r2SCAN+rVV10 gives the reaction [C4H9S]* + Ru(acac)3 → acac* + [C4H9S]Ru(acac)2 (Ru(acac)3 = tris(acetylacetonato)ruthenium) at a full inhibitor layer of butanethiol (bound by BuSH → C4H9S* + ½ H2; 5.7 per nm²), less one molecule per cell, on bare Ru(0001) (1.57 nm² cell) (remark: not checked against measurements; a structure isn't fully relaxed; a surface atom is drawn up, over an unknown barrier; from a constrained structure, not a true saddle) a transition-state energy (relative to the separated reactants) of 5.62 eV and an activation barrier (from the adsorbed state) of 6.53 eV.